At the hybrid DFT (HSE06) level, the Ta₂Ni₃Ge(101̄0) surface (P6₃/mmc) (8.4 Å film) (remark: doubtful: it includes the strain energy of another functional's geometry) shows a surface energy of 2.63 J/m².
At the DFT-PBEsol level, the Zr₂VN₃(010) surface (Immm) (8.9 Å film) shows a surface energy of 1.42 J/m².
At the HSE12 level, the (10-10) surface of LaCu3Ge2 (P63/mmc) (7.1 Å film) (remark: doubtful: it includes the strain energy of another functional's geometry) shows a surface energy of 1.39 J/m².
At the PET-OMat-S (machine-learned potential) level, the LaNiCuGa(112̄0) surface (R3m) (6.3 Å film) shows a surface energy of 1.11 J/m².